DFT results

Compound; Space group; Method; Electron effective mass m* [m_e]
C14H11ClO2; P-1; r²SCAN+rVV10; 8.00
MgPo (magnesium polonide); No. 216; r²SCAN+rVV10; 0.12
Rb2Te3; No. 62; r²SCAN+rVV10; 0.35
SiSb; No. 12; r²SCAN+rVV10; 0.29
Ba2MnNbO6; No. 15; r²SCAN+U; 0.98
LiAgZn2F6; No. 15; DFT-r2SCAN; 0.57
C6H13Cl3CoN2; P21; r²SCAN+rVV10; 44.00
GdScO3 (gadolinium scandium oxide); No. 194; DFT-r2SCAN; 0.96
NaSrLaH6; No. 143; DFT-r2SCAN; 1.10
CaLu2O4; No. 227; DFT-r2SCAN; 0.42
KCuO; No. 139; DFT-r2SCAN; 0.69
Ca2SnO4; P42/ncm; DFT-r2SCAN; 0.43
RuOsTe4; No. 10; DFT-r2SCAN; 0.77
phase A (Mg7Si2O8(OH)6); -; DFT-r2SCAN; 0.43
BaSr2V2O8; No. 166; DFT-r2SCAN; 2.90
NaTl2InCl4; No. 10; r²SCAN+rVV10; 0.50